Calculated properties

C (carbon), substitutional boron in a sheet, 1-in-32 replacement / PBE+D3 (remark: doubtful: the moment doesn't fit the electron count, so bands are partly filled on this k-mesh) / net spin magnetic moment per cell: 0.555 μ_B / max. atomic spin moment m$_s$: 0.087 μ_B
TiSiC$_2$ (P3m1), phosphorus on the carbon site (site 6 of 8), 1-in-24 replacement / DFT (LDA) (remark: doubtful: the moment doesn't fit the electron count, so bands are partly filled on this k-mesh) / net spin magnetic moment per cell: 0.898 μ_B / max. atomic spin moment m$_s$: 0.234 μ_B
alpha-lithium metaaluminate, germanium on the aluminum site, +1% equibiaxial strain in (0001) ∥ cubic {111}, replacing 1 in every 13 / vdW-DF-C09 / net spin magnetic moment per cell: 1 μ_B / max. atomic spin moment m$_s$: 0.307 μ_B
ZnCdTe$_2$ (P3m1), aluminum on the zinc site, 1-in-9 replacement / DFT-PBEsol (remark: doubtful) / net spin magnetic moment per cell: 0.000 μ_B / max. atomic spin moment m$_s$: 0.000 μ_B
AlInPSb (Pmm2), neutral antimony vacancy, calculated in a cell of 32 atoms / DFT-PBE / net spin magnetic moment per cell: 0.998 μ_B / max. atomic spin moment m$_s$: 0.051 μ_B
hexagonal GaVC2 (P6_3mc, no. 186), mercury incorporated on the gallium sublattice, x_Hg = 25% / DFT-r2SCAN / net spin magnetic moment per cell: 0.919 μ_B / max. atomic spin moment m$_s$: 0.343 μ_B
willemite-II trisilicon tetranitride (I$\bar{4}$3d), neutral silicon-on-nitrogen antisite defect, calculated in a cell of 28 atoms / DFT-PBE / net spin magnetic moment per cell: 1 μ_B / max. atomic spin moment m$_s$: 0.231 μ_B
NaSnP (P63mc), neutral P interstitial, 24-atom cell / LAK / net spin magnetic moment per cell: 1 μ_B / max. atomic spin moment m$_s$: 0.194 μ_B
NiAs-type MgS (P63/mmc), Ag substituting for Mg, 1 in 18 / DFT-PBEsol (remark: doubtful) / net spin magnetic moment per cell: 0.972 μ_B / max. atomic spin moment m$_s$: 0.214 μ_B
Sn$_3$GeO$_8$ (Immm), arsenic on the oxygen site (site 3 of 3), 1-in-16 replacement / DFT-HSE06 (remark: doubtful) / net spin magnetic moment per cell: 0.007 μ_B / max. atomic spin moment m$_s$: 0.001 μ_B
wurtzite aluminium arsenide (P6$_3$mc), germanium on the aluminum site, 1-in-24 replacement / DFT-PBEsol (remark: doubtful) / net spin magnetic moment per cell: 0.224 μ_B / max. atomic spin moment m$_s$: 0.026 μ_B
zinc-blende carborundum, antimony on the silicon site, 1-in-16 replacement / DFT-r2SCAN (remark: doubtful: the moment doesn't fit the electron count, so bands are partly filled on this k-mesh) / net spin magnetic moment per cell: 0.777 μ_B / max. atomic spin moment m$_s$: 0.018 μ_B
sulvanite-type copper tantalum sulfide (P$\bar{4}$3m), neutral sulfur-on-copper antisite defect, calculated in a cell of 32 atoms / DFT-r2SCAN / net spin magnetic moment per cell: 1 μ_B / max. atomic spin moment m$_s$: 0.195 μ_B
Cd$_2$Mg$_2$STe$_3$ (Pmm2), gallium on the cadmium site (next to 4 Te), 1-in-8 replacement / DFT-r2SCAN (remark: doubtful) / net spin magnetic moment per cell: 0.495 μ_B / max. atomic spin moment m$_s$: 0.132 μ_B
CaSi$_2$ (calcium disilicide) (P4$_3$32), neutral calcium vacancy, calculated in a cell of 24 atoms / HSEsol (remark: doubtful) / net spin magnetic moment per cell: 0.000 μ_B
WMo3S8 (Pmm2), Re substituting for Mo (site 3 of 3), 1 in 6 / DFT-PBE (remark: doubtful) / net spin magnetic moment per cell: 0.000 μ_B / max. atomic spin moment m$_s$: 0.000 μ_B
Zr$_2$HfSe$_6$ (P$\bar{3}$m1), bismuth on the zirconium site, 1-in-8 replacement / DFT-PBEsol (remark: doubtful) / net spin magnetic moment per cell: 0.000 μ_B / max. atomic spin moment m$_s$: 0.000 μ_B
In3P2As (P3m1), neutral As vacancy, 24-atom cell / DFT-PBE (remark: doubtful) / net spin magnetic moment per cell: 0.436 μ_B / max. atomic spin moment m$_s$: 0.095 μ_B
Al$_3$GaO$_6$ (R3), zinc on the aluminum site (site 1 of 3), 1-in-12 replacement / DFT-PBE / net spin magnetic moment per cell: 1 μ_B / max. atomic spin moment m$_s$: 0.117 μ_B
MoWTe$_4$ (P$\bar{6}$m2), iron on the molybdenum site, 1-in-4 replacement / r²SCAN+rVV10 / net spin magnetic moment per cell: 2.001 μ_B / max. atomic spin moment m$_s$: 2.717 μ_B
KCl (muriate of potash), selenium on the chlorine site, 1-in-16 replacement / DFT-PBEsol / net spin magnetic moment per cell: 1 μ_B
Zn$_3$MgO$_4$ (Pmm2), phosphorus on the oxygen site (next to 1 Mg and 3 Zn), 1-in-16 replacement / DFT-PBE / net spin magnetic moment per cell: 0.998 μ_B / max. atomic spin moment m$_s$: 0.285 μ_B
Zn$_3$Cd$_3$S$_5$Se (P3m1), neutral cadmium vacancy (site 1 of 3), calculated in a cell of 36 atoms / PBEsol+D3(BJ) / net spin magnetic moment per cell: 0.073 μ_B / max. atomic spin moment m$_s$: 0.031 μ_B
InCdScO$_4$ (R3m), neutral cadmium vacancy, calculated in a cell of 49 atoms / DFT-PBEsol / net spin magnetic moment per cell: 2 μ_B / max. atomic spin moment m$_s$: 0.277 μ_B
TiHfPb$_2$O$_6$ (P4mm), aluminum on the lead site, 1-in-8 replacement / optB88-vdW (remark: doubtful: the moment doesn't fit the electron count, so bands are partly filled on this k-mesh) / net spin magnetic moment per cell: 0.700 μ_B / max. atomic spin moment m$_s$: 0.164 μ_B
Ga$_2$PAs (P3m1), neutral interstitial arsenic, calculated in a cell of 36 atoms / DFT-PBEsol (remark: doubtful) / net spin magnetic moment per cell: 0.499 μ_B / max. atomic spin moment m$_s$: 0.087 μ_B
AlIn2GaO6 (P-6m2), neutral In vacancy, 40-atom cell / DFT-r2SCAN / net spin magnetic moment per cell: 3 μ_B / max. atomic spin moment m$_s$: 0.368 μ_B
ferroelectric lithium metatantalate, tungsten on the tantalum site, 1-in-8 replacement / DFT-PBEsol (remark: doubtful) / net spin magnetic moment per cell: 0.331 μ_B / max. atomic spin moment m$_s$: 0.186 μ_B
MoSeTe (P-6m2), Bi substituting for Mo (next to 6 Se), 1 in 8 / HSEsol (remark: doubtful) / net spin magnetic moment per cell: 0.500 μ_B / max. atomic spin moment m$_s$: 0.142 μ_B
YKS$_2$ (R$\bar{3}$m), arsenic on the sulfur site, doped with 12.5% arsenic / DFT-PBE / net spin magnetic moment per cell: 0.940 μ_B / max. atomic spin moment m$_s$: 0.278 μ_B
Zn2SSe (Cm), neutral Zn vacancy (site 1 of 6), 36-atom cell / WC / net spin magnetic moment per cell: 0.000 μ_B / max. atomic spin moment m$_s$: 0.000 μ_B
Ga2BiSe4 (P4/nnc), neutral Ga vacancy (site 1 of 2), 28-atom cell / DFT-PBEsol (remark: doubtful: the moment doesn't fit the electron count, so bands are partly filled on this k-mesh) / net spin magnetic moment per cell: 0.772 μ_B / max. atomic spin moment m$_s$: 0.032 μ_B